Calculated properties

Sm3NiSi2 (No. 62) by DFT (r2SCAN) → enthalpy of formation -0.75 eV atom⁻¹
FeAu5 (P-62m) by r2SCAN + spin-orbit coupling → orbital contribution to the Fe magnetic moment with spins oriented along the c axis 0.069 μ_B, iron orbital moment m_orb for S ∥ a 0.004 μ_B